Bi1 Mg4 in P-3m1 by BEEF-vdW → calculated band gap 0.00 eV
F4 La3 Lu1 Se4 in Imm2 by DFT-HSE06 → Γ-point frequency of the computational cell's topmost phonon branch 420.9 cm-1, LuSeF–LaSeF mixing energy (Cmcm endmembers as reference) 21.98 meV per atom
Ba2 Na1 Sr1 in P4mm by PET-MAD-S 1.6 (machine-learned potential) (remark: without LO-TO splitting) → highest-frequency Γ mode without LO–TO splitting 121 cm-1
Ag3SO4F in P-43m by DFT-r2SCAN → lowest Γ-point phonon frequency excluding acoustic modes (imaginary reported as negative) 28.57 cm-1